Calculated properties

bare TiN(100), reaction BH3 → BH2* + H* (dissociative adsorption), 1.16 nm² cell
functional: r2SCAN+rVV10
transition-state interatomic distance of the B–H bond broken in the reaction: 3.29 angstrom
ν_i(TS), lower bound: 222 cm-1